DFT results

Cs3Co2O5 (C2); r2SCAN+U; computed least direct gap 1.28 eV
Tl4ZrO4 (C2/m); HSE06 hybrid DFT; computed least direct gap 2.07 eV
TlGaF6 (R-3); HSE06 hybrid DFT; computed least direct gap 5.04 eV
YScSnI2 (P2/m); HSE06 hybrid DFT; computed least direct gap 0.24 eV